Calculated properties

Si-O bond cleavage in Si(CH₃)₃-OSi(CH₃)₃ by OH⁻ in aqueous solution, 3 further explicit waters, etchant at 1 mol/L, associative path by ωB97M-V/SMD//B3LYP-D4 (remark: this method missed its lab check) => electronic energy of the reactant complex relative to the separated reactants -32.3 kJ/mol, electronic energy of the first transition state relative to the separated reactants (Si-O forms) 15.3 kJ/mol, electronic energy of the intermediate relative to the separated reactants (adduct) 7.3 kJ/mol, electronic energy of the second transition state relative to the separated reactants (Si-O breaks) 10.2 kJ/mol, electronic energy of the product complex relative to the separated reactants -46.4 kJ/mol
bixbyite In₂O₃ in Ia3̄, carbon replacing oxygen paired with germanium replacing indium, charge +3, C1 symmetry, local vibrational mode: the 3rd highest of 4 by DFT-r2SCAN => share of the mode's kinetic energy (on an O 1.29 Å from the defect's C) 0.42, share of the mode's kinetic energy (on an O 1.28 Å from the defect's C) 0.39, share of the mode's kinetic energy (on the defect's C) 0.18